## Al₂S₃ [Cc, monoclinic]
PBEsol results
mean atomic volume: 21.3 Å^3/atom

## TiAgAl₂ [P6̄m2, hexagonal]
PBEsol+DMFT results
maximum long-time d-shell magnetic moment in the paramagnetic phase: 0.199 μ_B
largest instantaneous d-shell magnetic moment: 1.658 μ_B
quasiparticle mass enhancement factor m*/mb: 1.175

## R-phase BiFeO₃, -2% biaxial strain in the (0001) plane
PBEsol results
min. optical phonon freq. at Γ (imag. as negative): 96.17 cm⁻¹

## Mg₂CuGaSe₄ [I4̄2m, tetragonal]
PBEsol results
CBM effective mass: 0.12 mₑ

## Al₃GaS₄Te₂ [Cm, monoclinic]
PBEsol results
ΔHf: -0.70 eV atom⁻¹

## CoRh2Ir [I-4m2]
PBEsol results
min. optical phonon freq. at Γ (imag. as negative): 164.7 cm⁻¹

## SrPdZn4 [P-6m2]
r2SCAN results
volumetric mass density: 6.890 g cm⁻³
⟨dNN⟩: 2.728 Å
a: 5.460 Å
cell length c: 4.253 Å
average distance from the Zn site to its first coordination shell: 2.681 Å

## In₂Al₃As₂Sb₃ [R3m, rhombohedral], -4.5% biaxial strain in the (0001) plane
PBEsol results
calculated smallest valence-to-conduction band gap at the same k-point: 0.205 eV